Within r²SCAN+rVV10, ScRhTe (F-43m) is found to have a magnetic moment per atom of 0.0 μB per atom. Pd4In3 (R-3, No. 148) was studied in r2SCAN meta-GGA, where its magnetic moment per atom equals 0.0 μB per atom. Within r2SCAN meta-GGA, Mo12NiSi3 (Pmmm, No. 47) is found to have a magnetic moment per atom of 0.0 μB per atom. LiSbTe2 (R-3m, No. 166) was studied in r²SCAN+rVV10, where its magnetic moment per atom equals 0.0 μB per atom. GdTe3 (Cmcm) was studied in optB86b-vdW (remark: the magnetic order is undecided), where its magnetic moment per atom equals 0.0 μB per atom. MnSiO3 (C2/c) was studied in r²SCAN+U+rVV10, where its magnetic moment per atom equals 0.0 μB per atom. La9Ni5O19 (Pmma, No. 51) was studied in r2SCAN meta-GGA, where its magnetic moment per atom equals 0.0 μB per atom. MgZnTeSe (P3m1, No. 156) was studied in r²SCAN+rVV10, where its magnetic moment per atom equals 0.0 μB per atom. Within r²SCAN+U, TlCrO3 (Pnma, No. 62) is found to have a magnetic moment per atom of 0.0 μB per atom. Within r2SCAN meta-GGA, YPd2Ge (Pnma, No. 62) is found to have a magnetic moment per atom of 0.0 μB per atom. Within r²SCAN+rVV10, Ta5W3 (P4/mmm) is found to have a magnetic moment per atom of 0.0 μB per atom. TiAuGa2 (P4/mmm, No. 123) was studied in r2SCAN meta-GGA, where its magnetic moment per atom equals 0.0 μB per atom. Hf2MoIn (P4/mmm, No. 123) was studied in r²SCAN+rVV10, where its magnetic moment per atom equals 0.0 μB per atom. Within r²SCANh, Be16Ge15CAs32 (P-4, No. 81) is found to have a magnetic moment per atom of 0.0 μB per atom. HoInS2 (R-3m, No. 166) was studied in r²SCAN+rVV10 (remark: 4f moments left out), where its magnetic moment per atom equals 0.0 μB per atom. BiSc3Te2 (R-3m, No. 166) was studied in r2SCAN meta-GGA, where its magnetic moment per atom equals 0.0 μB per atom. Pd2AuSn2 (P3m1) was studied in r2SCAN meta-GGA, where its magnetic moment per atom equals 0.0 μB per atom. Within r2SCAN meta-GGA, YMnCo3B (P6/mmm, No. 191) is found to have a magnetic moment per atom of 0.0 μB per atom. LiLa2Ni4Ge3 (P-4m2) was studied in r2SCAN meta-GGA, where its magnetic moment per atom equals 0.0 μB per atom. YNbB4 (P6/mmm) was studied in r²SCAN+rVV10, where its magnetic moment per atom equals 0.0 μB per atom. BiGa24Al7N32 (P1, No. 1) was studied in r²SCANh, where its magnetic moment per atom equals 0.0 μB per atom. Within r²SCAN+rVV10, CuC2H4SI (P4/n, No. 85) is found to have a magnetic moment per atom of 0.0 μB per atom. Ca2AlO3Cl (P4/nmm, No. 129) was studied in HSE06 hybrid DFT, where its magnetic moment per atom equals 0.0 μB per atom. Tl4SnI6 (Pbam, No. 55) was studied in r²SCAN+rVV10, where its magnetic moment per atom equals 0.0 μB per atom. chalcopyrite ZnGeAs2 was studied in HSE06+D3, where its magnetic moment per atom equals 0.0 μB per atom. Within DFT (PBEsol), Ta63NbN64 (Fm-3m, No. 225) is found to have a magnetic moment per atom of 0.0 μB per atom. Cu2CdGeTeSe3 (Cm, No. 8) was studied in r2SCAN meta-GGA, where its magnetic moment per atom equals 0.0 μB per atom. Within DFT (PBEsol), stannite Cu2HgSiTe4 (I-42m) is found to have a magnetic moment per atom of 0.0 μB per atom. Pa2Os6B (Fm-3m, No. 225) was studied in r²SCAN+rVV10, where its magnetic moment per atom equals 0.0 μB per atom. Hf4AlN2 (Cmcm, No. 63) was studied in DFT (PBEsol), where its magnetic moment per atom equals 0.0 μB per atom. Within r2SCAN meta-GGA, Y3Ir (Pnma) is found to have a magnetic moment per atom of 0.0 μB per atom. Within r2SCAN meta-GGA, RbAgO2 (Cmcm, No. 63) is found to have a magnetic moment per atom of 0.0 μB per atom.